Cd3Hg3S2Te4 (space group Pm), neutral missing Te atom (site 2 of 4), cell size N_atoms = 24 / HISS / calculated largest gap near EF: 0.981 eV / calculated E_LUMO − E_HOMO: 0.981 eV
NbSe2 (space group P6_3/mmc), Na replacing Nb (site 2 of 2), 1 out of 12 / vdW-DF-C09 / density of states N(E) averaged over approximately EF ± 0.4 eV: 0.556 states/eV per atom